Simulation summary

2H-BaMnO3(11-20) slab [P6_3/mmc], t_film = 5.8 Å
functional: DFT-PBE
remark: not the ground state
electron affinity: 3.71 eV

cubic BaO6SrTiZr [F-43m]
functional: DFT (r2SCAN)
remark: doubtful: the cell and its end members may not have kept one structure
mixing energy relative to BaSrTi2O6 and BaSrZr2O6 in the R3m structure: -0.400 meV/atom